{"compound": "clean TiN(100)", "system": "reaction Rh(acac)3 → Rh(acac)2* + acac* (Rh(acac)3 = tris(acetylacetonato)rhodium), 1.78 nm² cell", "method": "optB88-vdW//r2SCAN+rVV10", "remark": "r2SCAN+rVV10 missed its lab check on barriers; a higher saddle may lie on the way; crowded by its periodic images; the adsorbed molecule has a nearly broken bond", "transition-state energy relative to the adsorbed state [eV]": 0.72}
{"compound": "amorphous Si3N4 with 4.3 NH2 and 4.3 NH per nm², carrying the product of Ru(PhEt)(Et-chd) → Ru(PhEt)* + Et-chd", "system": "reaction Ru(PhEt)* + H2 → Ru(PhEt)(H2) (which leaves the surface, with the co-reactant's H-H bond parted), 1.16 nm² cell", "method": "optB88-vdW//r2SCAN+rVV10", "remark": "not checked against measurements; its edge-sharing tetrahedra may be unusually reactive; one patch of a glass that a learned potential made; the precursor's own reaction is doubtful; the reference surface relaxed to a lower form; the slab has a lower form; the surface rearranged as it relaxed", "reaction energy with the products still adsorbed, referenced to the separated reactants [eV]": -0.34}
{"compound": "W(110)-(2×1)-O (0.5 ML, threefold hollow sites)", "system": "HfCl4 adsorbed on a full inhibitor layer of (dimethylamino)trimethylsilane (bound by SiMe3(NMe2) → SiC3H9* + C2H6N*; 1.2 per nm²), less one molecule per cell,, 1.70 nm² cell", "method": "r2SCAN+rVV10", "shortest distance from the molecule's Cl to the surface's W [Å]": 2.56, "shortest distance from the molecule's Hf to the surface's O [Å]": 2.10, "z-position of the precursor Hf relative to the top heavy atom of the undisturbed layer [Å]": -1.1, "net Bader charge on the adsorbed molecule [e]": -0.12}
{"compound": "amorphous WO3 with 4.1 OH per nm² (a model of tungsten's native oxide)", "system": "H2 adsorbed on a full inhibitor layer of ethanol (bound by EtOH + OH* → C2H5O* + H2O; 3.4 per nm²), 1.46 nm² cell", "method": "r2SCAN+rVV10", "remark": "one patch of a glass that a learned potential made", "dipole moment change per cell upon adsorption (positive end outward = positive) [e Å]": -0.01, "vibrational zero-point term in the adsorption energy [eV]": 0.05, "adsorption entropy from harmonic vibrational frequencies at 250 °C and 1 bar [J/(mol K)]": -71}
{"compound": "Cu2O(100) with 5.6 bridging OH per nm² (a model of copper's native oxide)", "system": "reaction Ru(cymene)(chd) → C16H21Ru* + H* (by C-H scission, and then H2O leaves to the gas, taking the surface's OH with it; Ru(cymene)(chd) = (1,3-cyclohexadiene)(p-cymene)ruthenium), 1.43 nm² cell, gas at 10 Pa", "method": "transition-state theory on optB88-vdW//r2SCAN+rVV10", "remark": "r2SCAN+rVV10 missed its lab check on sticking probabilities; a lower path may exist", "common logarithm of the rate coefficient for the reverse process (per second) at 250 °C": 12.1, "log10 of the reactive sticking probability at 250 °C": -7.9}
{"compound": "a-HfO₂ with a surface OH coverage of 6.7 per nm²", "system": "reaction O-H* + Mo(NtBu)2(NMe2)2 → O-Mo(NtBu)2(NMe2)* + HNMe2 (Mo(NtBu)2(NMe2)2 = bis(tert-butylimido)bis(dimethylamido)molybdenum), 2.39 nm² cell", "method": "r2SCAN+rVV10", "remark": "one patch of a glass that a learned potential made", "length of the new Mo-O bond in the product [Å]": 1.95}
{"compound": "methylated a-SiO₂ (SiOCH model) with 2.8 Si-CH₃ and 1.4 OH per nm²", "system": "tris(dimethylamino)silane adsorbed on a full inhibitor layer of (dimethylamino)trimethylsilane (bound by SiMe3(NMe2) + H* → SiC3H9* + C2H7N; 0.7 per nm²), 1.45 nm² cell", "method": "rev-vdW-DF2//r2SCAN+rVV10", "remark": "not checked against measurements; one patch of a glass that a learned potential made; the slab may have a lower form", "non-dissociative adsorption energy (negative if bound) [eV]": -0.70}
{"compound": "a-Al₂O₃ with a surface OH coverage of 7.2 per nm²", "system": "reaction O-H* + MoO2(acac)2 → O-MoO2(acac)* + Hacac (MoO2(acac)2 = bis(acetylacetonato)dioxomolybdenum) at a full inhibitor layer of (dimethylamino)trimethylsilane (bound by SiMe3(NMe2) + H* → SiC3H9* + C2H7N; 2.7 per nm²), less one molecule per cell,, 1.11 nm² cell, gas at 10 Pa", "method": "transition-state theory on r2SCAN+rVV10", "remark": "not checked against measurements; crowded by its periodic images; one patch of a glass that a learned potential made; the slab has a lower form; with estimated vibrations", "Arrhenius activation energy at 250 °C, relative to the adsorbed state [eV]": 0.99, "log10(ν / s⁻¹) of the reaction out of the adsorbed state at 250 °C": 13.1, "log10(k/s⁻¹) from the adsorbed state at 250 °C": 3.5}
{"compound": "a-InGaZnO₄ with a surface OH coverage of 6.9 per nm²", "system": "tricarbonyl(2,3-dimethylbutadiene)ruthenium adsorbed, 1.16 nm² cell", "method": "r2SCAN+rVV10", "remark": "one patch of a glass that a learned potential made; the slab has a lower form", "shortest distance from the molecule's O to the surface's H [Å]": 2.09, "net Bader charge on the adsorbed molecule [e]": 0.01}
{"compound": "Ru(0001) (clean surface)", "system": "HfCl4 adsorbed on a full inhibitor layer of methanesulfonic acid (bound by MeSO3H → CH3SO3* + ½ H2; 5.7 per nm²), 1.57 nm² cell", "method": "transition-state theory on r2SCAN+rVV10", "remark": "not checked against measurements; with estimated vibrations", "log₁₀ of the Arrhenius prefactor for desorption of the intact molecule, in s⁻¹, at 250 °C": 17.6}
{"compound": "bare Cu(111)", "system": "reaction [C4H2S]H* + RuO4 → [C4H2S]ORuO2(OH)* at a full inhibitor layer of thiophene (bound by thiophene → C4H3S* + ½ H2; 4.7 per nm²), 1.48 nm² cell, gas at 10 Pa", "method": "transition-state theory on optB88-vdW//r2SCAN+rVV10", "remark": "not checked against measurements; the adsorbed precursor is ionized, so this holds only at about one per cell; with estimated vibrations", "log10(k/s⁻¹) from the adsorbed state at 250 °C": 5.4}
{"compound": "bare TaN(100) (cubic, distorted)", "system": "tetrakis(dimethylamido)hafnium adsorbed, 1.54 nm² cell", "method": "transition-state theory on r2SCAN+rVV10", "remark": "not checked against measurements; a structure isn't fully relaxed; includes a rearrangement of the surface; the ideal slab's distortion is peculiar to this cell", "Arrhenius activation energy E_a,des for desorption of the intact molecule, T = 250 °C [eV]": 4.23, "log₁₀ of the Arrhenius prefactor for desorption of the intact molecule, in s⁻¹, at 250 °C": 23.8, "log10 of the rate constant for non-dissociative desorption in s⁻¹ at 150 °C": -26.6, "log10 of the rate constant for non-dissociative desorption in s⁻¹ at 250 °C": -16.9, "log10 of the rate constant for non-dissociative desorption in s⁻¹ at 350 °C": -10.4, "log10 of the rate constant for non-dissociative desorption in s⁻¹ at 450 °C": -5.7}
{"compound": "Co(0001) (clean surface)", "system": "reaction CoCp2 → Co(C5H5)* + C5H5* (CoCp2 = bis(cyclopentadienyl)cobalt) at a full inhibitor layer of butanethiol (bound by BuSH → C4H9S* + ½ H2; 6.1 per nm²), less one molecule per cell,, 1.47 nm² cell, gas at 10 Pa", "method": "transition-state theory on r2SCAN+rVV10", "remark": "not checked against measurements; a surface atom is drawn up, over an unknown barrier; from a constrained structure, not a true saddle; the inhibitors move aside, over an unknown barrier; with estimated vibrations", "log10(ν / s⁻¹) of the reaction out of the adsorbed state at 250 °C": 11.2, "log10(k/s⁻¹) from the adsorbed state at 250 °C": -27.4}
{"compound": "amorphous MoO3 with 4.1 OH per nm² (a model of molybdenum's native oxide)", "system": "tricarbonyl(trimethylenemethane)ruthenium adsorbed on a full inhibitor layer of bis(dimethylamino)dimethylsilane (bound by SiMe2(NMe2)2 + H* → SiC4H12N* + C2H7N; 2.0 per nm²), 1.46 nm² cell", "method": "optB88-vdW//r2SCAN+rVV10", "remark": "not checked against measurements; one patch of a glass that a learned potential made", "non-dissociative adsorption energy (negative if bound) [eV]": -0.76}
{"compound": "non-crystalline RuO₂ skin on Ru(0001) carrying 3.8 OH groups per nm² (native oxide of ruthenium, modelled)", "system": "reaction O-H* + Zr(NMe2)4 → O-Zr(NMe2)3* + HNMe2 (Zr(NMe2)4 = tetrakis(dimethylamido)zirconium), 1.57 nm² cell", "method": "RPBE//r2SCAN+rVV10", "remark": "r2SCAN+rVV10 missed its lab check on barriers; includes a change of the surface's moments; includes a rearrangement of the surface; its electronic state is in doubt; one patch of a glass that a learned potential made", "transition-state energy relative to the adsorbed state [eV]": 0.40}
{"compound": "amorphous TiO2 with 4.1 OH per nm²", "system": "reaction O-H* + TiCl4 → O-TiCl3* + HCl at a full inhibitor layer of acetylacetone (enol) (bound by Hacac + OH* → C5H7O2* + H2O; 2.0 per nm²), less one molecule per cell,, 1.46 nm² cell, gas at 10 Pa", "method": "transition-state theory on HSE06-D3(BJ)//r2SCAN+rVV10", "remark": "not checked against measurements; one patch of a glass that a learned potential made; with estimated vibrations", "lg(r_net / s⁻¹) per site, competing pathways excluded, T = 150 °C": 4.3, "lg(r_net / s⁻¹) per site, competing pathways excluded, T = 250 °C": 4.2, "lg(r_net / s⁻¹) per site, competing pathways excluded, T = 350 °C": 4.2}